{"compound": "LaY2LuO6", "space_group": "P3m1", "system": "(11-20) surface, 5.5 Å film", "method": "RPBE", "calculated Eg [eV]": 3.07}
{"compound": "trigonal Cd₂SeTe", "space_group": "P3m1", "system": "(11-20) surface plane, slab thickness = 4.5 Å", "method": "HSEsol", "VBM depth below vacuum [eV]": 6.33}
{"compound": "Cs3BrI2", "space_group": "Cmmm", "system": "(100) surface, 15.7 Å film", "method": "DFT (PBEsol)", "VBM depth below vacuum [eV]": 4.81}
{"compound": "Bi₂InSbS₂Te₄", "system": "neutral antisite Bi on the S sublattice (next to 3 Bi, 2 In and 1 Sb) in a sheet, supercell size: 20 atoms", "method": "DFT (PBEsol)", "remark": "doubtful", "workfunction [eV]": 5.01}
{"compound": "ScInN2", "space_group": "R-3m", "system": "(11-20) surface, 8.2 Å film", "method": "PET-OMAD-S (machine-learned potential)", "surface energy σ [J m-2]": 2.17}
{"compound": "famatinite-type Cu₃AsSe₄", "system": "Zn on the Cu site (site 1 of 2), 1 of 12 replaced", "method": "LAK", "remark": "doubtful: it includes the strain energy of another functional's geometry", "substitution energy E_sub [eV]": -0.77}
{"compound": "rhombohedral ScAlN₂", "space_group": "R-3m", "system": "(11-20) surface plane, slab thickness = 4.6 Å", "method": "DFT (PBE)", "surface energy σ [J m-2]": 2.83}
{"compound": "orthorhombic Ti₂SiGe", "space_group": "Pmmm", "system": "Ga on the Si site, 1 of 8 replaced", "method": "DFT (r2SCAN)", "substitution energy E_sub [eV]": 0.07}
{"compound": "CdZnTeSe", "space_group": "Pmm2", "method": "revPBE", "CdZnTe₂–CdZnSe₂ mixing energy (P-4m2 endmembers as reference) [meV per atom]": 16.66}
{"compound": "PbICl", "system": "two-dimensional (2D) nanosheet", "method": "DFT (r2SCAN)", "remark": "doubtful", "VBM depth below vacuum [eV]": 6.95}
{"compound": "tetragonal TaTe₄", "space_group": "P4/mcc", "system": "(110) surface plane, slab thickness = 9.2 Å", "method": "DFT (r2SCAN)", "mean distance to the closest neighbouring atom [angstrom]": 2.840, "separation of the film's two opposite outermost atomic planes [angstrom]": 8.463, "shortest nearest-neighbor distance [angstrom]": 2.804}
{"compound": "SrNiO2", "space_group": "Cmcm", "system": "(001) surface, 5.6 Å film", "method": "DFT (LDA)", "magnetic moment [μ_B/atom]": 0.17}
{"compound": "orthorhombic CoCuAl₂", "space_group": "Pmn2₁", "system": "(010) surface plane, slab thickness = 9.4 Å", "method": "DFT (PBEsol)", "density of states within about 0.2 eV of the Fermi energy [states/eV per atom]": 0.568}
{"compound": "Ge5Si2C5", "space_group": "Pm", "system": "neutral C-on-Si antisite (3-fold site), 24-atom cell, from the pure elements", "method": "PET-MAD-S 1.6 (machine-learned potential)", "E_f [eV]": 3.83}
{"compound": "WMoSeS₂Te", "system": "two-dimensional (2D) nanosheet", "method": "DFT (PBEsol)", "remark": "doubtful", "electron affinity (EA) [eV]": 4.50}
{"compound": "monoclinic Ti₂Cl₃I₃", "space_group": "Pm", "method": "PBE+D3(BJ)", "formation energy [eV atom⁻¹]": -1.41}
{"compound": "anatase TiO₂", "space_group": "I4₁/amd", "system": "(110) surface plane, slab thickness = 9.3 Å", "method": "RPBE", "VBM depth below vacuum [eV]": 6.58, "experiment": "TiO2 (anatase, I41/amd): ionisation energy = 7.3 eV (valence band maximum relative to vacuum)"}
{"compound": "LaRhIn5", "space_group": "P4/mmm", "system": "Hg substituting for In (12-fold site), 1 in 20", "method": "DFT (PBEsol)", "density of states within about 0.4 eV of the Fermi energy [states/eV per atom]": 0.356}
{"compound": "LiAl3", "system": "(100) film, about 10 Å thick, with In for the outermost Al", "method": "DFT (PBE)", "calculated Eg [eV]": 0.00}
{"compound": "monoclinic ZrPtSe₂Te₂", "space_group": "Pm", "system": "two-dimensional (2D) nanosheet, 2-layer", "method": "PBE+D3(BJ)", "density of states within about 0.2 eV of the Fermi energy [states/eV per atom]": 0.166}
{"compound": "PVO4", "space_group": "I-4", "system": "(100) surface, 7.9 Å film", "method": "WC", "remark": "doubtful: it includes the strain energy of another functional's geometry", "surface energy σ [J m-2]": 0.70}
{"compound": "InSb-I", "system": "(110) surface plane, slab thickness = 13.9 Å", "method": "PET-MAD-S 1.6 (machine-learned potential)", "surface energy σ [J m-2]": 0.47}
{"compound": "orthorhombic Hg₂ZnSeTe₂", "space_group": "Imm2", "system": "(100) surface plane, slab thickness = 8.8 Å", "method": "PET-MAD-S 1.6 (machine-learned potential)", "surface energy σ [J m-2]": 0.21}
{"compound": "monoclinic Y₂Sc₃InN₆", "space_group": "Pm", "method": "B3LYP", "calculated Eg [eV]": 2.59}